Simulation summary

| crystal | space group | system | theory | remark | result |
|---|---|---|---|---|---|
| Ru(0001), with a quarter layer of O in hcp hollows (2×2) | - | surface Ru atom (bonded to O and 9 Ru, and to Ga of the adsorbate; 1.1 Å below the adsorbate-free surface's top heavy atom; one of 2 alike) beside reacted GaCl3 (split into ClGa (on Ru) and 2 × Cl (on Ru)), coverage 0.99 per nm² | PBEsol ΔSCF on r2SCAN+rVV10 geometries | its lab check passed, but had no case like this; other products may be lower | Ru 3d5/2 BE (vs. E_F, one-point calibration to experiment) 280.02 eV; Ru 3d5/2 chemical shift referenced to the substrate's own Ru 3d5/2 line 0.03 eV |
| splitting of the free BaH⁺ molecular ion into a singly charged barium cation and a neutral hydrogen atom | - | - | ωB97M-V//ωB97X-D3(BJ) | not checked against measurements | energy change on dissociation at 0 K 2.58 eV |
| monoclinic gallium sesquioxide | C2/m, no. 12 | β-Ga2O3-type structure, b < c < a, β = 104°, equibiaxial tensile strain in the (100) plane, relaxed along the plane normal | RPBE | - | in-plane Cauchy stress (σ_1 + σ_2)/2 under 0.8% biaxial strain 1.61 GPa; in-plane Cauchy stress (σ_1 + σ_2)/2 under 2% biaxial strain 3.86 GPa; in-plane Cauchy stress (σ_1 + σ_2)/2 under 4% biaxial strain 7.12 GPa; in-plane Cauchy stress (σ_1 + σ_2)/2 under 5% biaxial strain 8.39 GPa; in-plane Cauchy stress (σ_1 + σ_2)/2 under 6% biaxial strain 9.43 GPa |
| amorphous indium zinc oxide (In:Zn = 1:2 in atomic ratio) with interstitial hydrogen | - | 156-atom supercell, sample 4, E_F at the CBM, referenced to ½H2 | HSE06 (relaxed in HSE06) | a learned potential made the glass; the activation energy is too high, to judge by measurements | ΔE_f(min) + ΔE_m(long-range) for charge state +1 -0.03 eV |
| F at the coincidence interface of Rh(111) with Si-terminated 3C-SiC(111) | - | substituting on the most compressed Rh site, one solute atom per 0.75 nm², matched at 4:3 surface cells, rotated by 30°, SiC strained by 0.7% and 0.7% | r2SCAN | not checked against measurements; an idealized interface, with no sites tried inside the SiC | E_seg vs. substitutional solute in bulk Rh (E_seg < 0: segregation favored) -0.41 eV |
| bare W(110) | - | reaction [C4H7O]* + HfI4 → I* + [C4H7O]HfI3* at a full inhibitor layer of butanal (bound by butanal → C4H7O* + ½ H2; 4.0 per nm²), 1.48 nm² cell, gas at 10 Pa | transition-state theory on optB88-vdW//r2SCAN+rVV10 | not checked against measurements; from a constrained structure, not a true saddle; the top may be a constrained point on the way into the layer; with estimated vibrations | Arrhenius activation energy for reaction from the adsorbed state (250 °C) 0.27 eV; decadic logarithm of the rate coefficient in s⁻¹ for reaction out of the adsorbed state at 250 °C 9.5; base-10 logarithm of the per-site forward rate in s⁻¹ at 250 °C, assuming no reverse reaction -0.4 |
| freestanding (100)-oriented rutile GeO2 (P42/mnm) film 8 cation layers thick | - | no adsorbates | r2SCAN+rVV10 | not checked against measurements | longitudinal surface stress along the 2.88 Å edge of the surface cell (negative if compressive) 5.73 N/m; surface stress component perpendicular to the 2.88 Å axis (positive in tension) -1.09 N/m; absolute shear surface stress along the 2.88 Å lattice vector 0.00 N/m |
| cleavage of the Si–Ge bond by aqueous HF2⁻ in the SiH(GeH3)(OH)-GeH3 cluster model of SiGe | - | microsolvated by 3 extra waters, 1 mol/L etchant, associative route, not the most favorable path found | r2SCAN-D4/SMD//B3LYP-D4 | this method missed its lab check; ωB97M-V's barriers for Ge and SiGe are far above those from measured etch rates | ΔG‡(25 °C, largest rise from reactants or any earlier minimum) 54.2 kJ/mol |